{"formula": "GeSnS2Se2", "case": "freestanding sheet, ε = +2.4% along the shortest lattice translation, zero transverse strain", "xc": "HSEsol", "VBM depth below vacuum [eV]": 6.7}